heavily doped InGaZnO₄ (R3m) in which 1.4×10²¹ vanadium atoms per cm³ replace 11.1% of the gallium atoms, non-SOC calculation, crystal with distinct Ga and Zn layers, ordered array of charge-neutral dopants, local symmetry C_s, undoped lattice constants from r2SCAN by r²SCAN (remark: not checked against measurements; another form is close in energy, and other methods may prefer it) -> V contribution to the conduction band minimum 1.2 %, energy of the minority-spin conduction band edge relative to the majority-spin edge 0.015 eV